Calculated properties

Calculations on the isolated neutral Hf–Hf diatomic system (b = 0 trajectory on the lowest electronic state found, as a function of relative translational energy) with scalar-relativistic PBE0 (remark: not checked against measurements) yield a closest-approach distance at 300 eV of 0.968 Å, a closest-approach distance at 1000 eV of 0.747 Å and a closest-approach distance at 3000 eV of 0.570 Å.
Calculations on a two-atom system of uncharged Kr and Tc in free space (b = 0 trajectory on the lowest electronic state found, as a function of relative translational energy) with scalar-relativistic MP2 (remark: not checked against measurements) yield a closest-approach distance at 3000 eV of 0.4619 Å.